{"formula": "Ti6N", "sg": "P-31m", "xc": "r²SCAN+rVV10", "interfacial adhesion work W_adh with Zn(0001) at the r²SCAN+rVV10 level [J/m²]": 2.70, "Zn(0001) interface energy σ_int from r2SCAN+rVV10 [J/m²]": 0.24, "ratio of work of adhesion to work of cohesion for the interface with Zn(0001) (DFT, r2SCAN+rVV10)": 2.271}
{"formula": "Sn2InCo3", "sg": "P-6m2, No. 187", "case": "partner: Zn(0001), face: (0 0 1)", "xc": "r²SCAN+rVV10", "interfacial adhesion work W_adh with Zn(0001) at the r²SCAN+rVV10 level [J/m²]": 2.27, "ratio of work of adhesion to work of cohesion for the interface with Zn(0001) (DFT, r2SCAN+rVV10)": 1.905}